Calculated properties

With transition-state theory on ωB97M-V//r2SCAN+rVV10, we obtain for the reaction [C2H5O]* + Hf(MeCp)2Me(OMe) → Me* + [C2H5O]Hf(MeCp)2(OMe) (Hf(MeCp)2Me(OMe) = methoxo(methyl)bis(methylcyclopentadienyl)hafnium) at a full inhibitor layer of ethanol (bound by EtOH + OH* → C2H5O* + H2O; 5.9 per nm²), less one molecule per cell, on amorphous HfO2 with 6.7 OH/nm² (1.19 nm² cell, gas at 10 Pa) (remark: not checked against measurements; from a constrained structure, not a true saddle; one patch of a glass that a learned potential made; with estimated vibrations) a common logarithm of the net per-site reaction rate in s⁻¹ at 150 °C, competition from other reactions ignored of -24.0, a common logarithm of the net per-site reaction rate in s⁻¹ at 250 °C, competition from other reactions ignored of -20.2 and a common logarithm of the net per-site reaction rate in s⁻¹ at 350 °C, competition from other reactions ignored of -17.6.